Calculated properties

compound & symmetry & case & method & result \\
\hline
InAl$_2$P$_3$ & #9 & evaluated at temperature T = 600 K & r2SCAN & lattice thermal conductivity (a) 11 W/(m K); lattice thermal conductivity (b) 9.5 W/(m K); lattice thermal conductivity (c) 11 W/(m K) \\
BeAl2S4 & I-42m & at 600 K & r2SCAN & lattice thermal conductivity 12 W/(m K); isotopically pure lattice thermal conductivity 12 W/(m K); lattice thermal conductivity in 100 nm grains 7.2 W/(m K); lattice thermal diffusivity 5.9 mm²/s; isochoric heat capacity 2.03 MJ/(m³ K); heat capacity weighted anharmonic linewidth percent of frequency 1.3 \\